Computed values

Q: What does M06-2X give for double perovskite Sr$_{2}$AlNbO$_{6}$ (under biaxial strain of +1.5% in the (001) plane)?
A: The calculated direct band gap is 7.858 eV.

Q: What does DD-PBE0 give for TlYbS$_{2}$ (P6$_{3}$/mmc) (remark: 4f levels left out)?
A: The calculated direct band gap is 3.072 eV.

Q: What does optB88-vdW give for CsRbBrI (P4/mmm)?
A: The calculated direct band gap is 3.736 eV.

Q: What does rMS-RPBEl give for Cd2Zn2TeS3 (Cm)?
A: The calculated direct band gap is 1.185 eV.

Q: What does r2SCAN+D3(BJ) give for In$_{4}$Ga$_{2}$Se$_{5}$S (P3m1)?
A: The calculated direct band gap is 0.873 eV.

Q: What does r²SCAN give for AuHg$_{2}$InS$_{4}$ (Pmn2$_{1}$)?
A: The calculated direct band gap is 1.226 eV.

Q: What does HSE give for SrZrN$_{2}$ (I-42d) (under 4.5 GPa)?
A: The calculated direct band gap is 3.690 eV and the hole eff. mass (directional harmonic avg.) is 0.975 m_e.

Q: What does MS-B86bl give for K2CdGeSe4 (I-4)?
A: The calculated direct band gap is 2.060 eV.

Task: estimate the RS-DDH result for Cs2InF5 (P4/mmm) (+0.75% biaxial strain in the (001) plane).
Answer: calculated direct band gap 9.839 eV

Task: estimate the HSE result for Ag$_{2}$Li$_{2}$TiS$_{4}$ (I-42m).
Answer: calculated direct band gap 3.220 eV

Task: estimate the GGA-PBEsol result for Ag$_{7}$Zr$_{6}$F$_{31}$ (R-3).
Answer: calculated direct band gap 2.674 eV

Q: What does r2SCAN+rVV10+SOC give for MgHg2ZnTe4 (P-4m2) (+1% uniaxial strain along [001], other dimensions held)?
A: The calculated direct band gap is 0.431 eV.

Q: What does GGA-PBEsol give for Pb$_{5}$SnSe$_{6}$ (P-3m1) (+3% strain along [0001], no Poisson relaxation) (remark: doubtful: the gap is so narrow that the bands may be crossed or inverted)?
A: The calculated direct band gap is 0.262 eV.

Q: What does DFT-LDA give for pyrochlore NaTaO$_{3}$?
A: The calculated direct band gap is 2.930 eV.
In the lab, NaTaO3 (perovskite, Pnma) shows a band gap of 4.0 eV (powder, solid-state synthesis at 850 °C).

Task: estimate the HSE result for delafossite CuAlO$_{2}$ (R-3m) (+1% [0001] uniaxial strain).
Answer: calculated direct band gap 4.020 eV, strain energy 1.542 meV per atom and applied uniaxial stress (σ > 0 for tension) 5.433 GPa

Q: What does HSE give for BeZn$_{3}$Se$_{4}$ (P-43m) (-3% [001] uniaxial strain)?
A: The calculated direct band gap is 2.866 eV, the hole eff. mass (directional harmonic avg.) is 0.375 m_e, the strain energy is 3.582 meV per atom and the applied uniaxial stress (σ > 0 for tension) is -1.716 GPa.

Task: estimate the GW (G0W0 from r2SCAN) result for Ba$_{2}$HgS$_{3}$ (Pnma).
Answer: calculated direct band gap 2.482 eV

Q: What does HSE give for LiTlO (Pmmn)?
A: The calculated direct band gap is 1.794 eV, the Hill shear modulus is 11.84 GPa, the VRH Young's modulus is 29.89 GPa, the Poisson's ratio (Hill) is 0.262, the longitudinal wave velocity of the polycrystalline aggregate is 2.241 km s⁻¹ and the S-wave velocity of the polycrystalline material is 1.273 km s⁻¹.

Task: estimate the HSE result for SrSnTi$_{2}$O$_{6}$ (R3) (in the unit cell of SrSnHf$_{2}$O$_{6}$).
Answer: calculated direct band gap 2.924 eV and hole eff. mass (directional harmonic avg.) 1.184 m_e

Q: What does r2SCAN+D3(BJ) give for C$_{6}$H$_{12}$N$_{2}$S$_{4}$ (P-1)?
A: The calculated direct band gap is 0.710 eV.

Task: estimate the HSE result for NaBaOH (P4/nmm).
Answer: calculated direct band gap 3.243 eV

Q: What does DFT-LDA give for MgSnO$_{3}$ (P4mm)?
A: The calculated direct band gap is 1.325 eV.

Q: What does HSE06+D3 give for Hf$_{2}$Zr$_{2}$Se$_{7}$Te (Pm)?
A: The calculated direct band gap is 0.499 eV.

Task: estimate the DFT-LDA result for C$_{10}$H$_{14}$MgN$_{4}$O$_{8}$ (P-1) (under 3 GPa).
Answer: calculated direct band gap 2.879 eV